formula	space group	system	functional	remark	calculated band gap [eV]	observed
Sc₂BaAs₂	I4/mmm, No. 139	-	SCAN+rVV10	-	0.0	-
Zn₃Ni₂Pd	-	thin (110)-oriented layer, ca. 8 Å thick, outermost nickel exchanged for platinum	HSE06	-	0.0	-
Hg₃SeTe₂ (010)	Imm2, No. 44	20.3 Å thick film	GGA-PBEsol	-	0.0	-
Si₂C (disilicon carbide)	I4̄m2, No. 119	-	r2SCAN+rVV10	-	0.0	-
Sn₄ZnNi₂	C2/m, No. 12	-	PBEsol+DMFT	-	0.0	-
GaYGe (112̄0)	P3m1, No. 156	10.3 Å thick film	HISS	-	0.0	-
Fe2Co	I4/mmm	(110) surface, 9.9 Å film	HSE12s	-	0.0	-
Ca₄K₄As₃P	I4mm, No. 107	-	r2SCANh	-	2.4	-
KMnCl₃ (potassium manganese trichloride)	P4/mbm, No. 127	-	HSE06	not the ground state	3.9	-
Bi₂FeF₈ (100)	C2/m, No. 12	9.3 Å thick film	r2SCAN+rVV10	-	0.2	-
CsCl-type AuSc (110)	-	19.0 Å thick film	HSE06	-	0.0	bulk AuSc (CsCl type, Pm-3m): band gap = 0 eV (a metal, no gap)
AlInPSb (010)	Cc, No. 9	17.0 Å thick film	HSE06	-	1.5	-
Cu₃Ni₂Pt (112̄0)	P3m1, No. 156	7.8 Å thick film	optPBE-vdW	-	0.0	-
YLa₂Mg (100)	I4̄m2, No. 119	9.9 Å thick film	r²SCAN	-	0.0	-
TiSn4S8Se2	C2/m	sheet, 1 layer	HSE06+D3(BJ)	-	1.1	-
Sc2ZrO	P63/mmc	-	HISS	-	0.0	-
AlIn₂As₃ (101̄0)	P3̄m1, No. 164	13.6 Å thick film	HSE06	-	0.0	-
VTi₂O₄ (100)	Fdd2, No. 43	11.8 Å thick film	GGA-PBEsol	-	0.0	-
ZnCuMg₆ (100)	I4/mmm, No. 139	8.8 Å thick film	HSE06	-	0.0	-
NiBiTe	Pmn21	(110) surface, 12.7 Å film	GGA-PBEsol	-	0.0	-
Cr3N2	-	(0001) film, about 7 Å thick	PBEsol+DMFT	-	0.0	-
Sn₂SrAs₂	R3̄m, No. 166	-	GGA-PBEsol	-	0.0	-
VZr₂C (112̄0)	P6₃/mmc, No. 194	6.4 Å thick film	r2SCAN+D3(BJ)-ATM	doubtful	0.0	-
CaO₂ (calcium dioxide)	-	thin (001)-oriented layer, thickness t ≈ 14 Å	HISS	-	4.9	-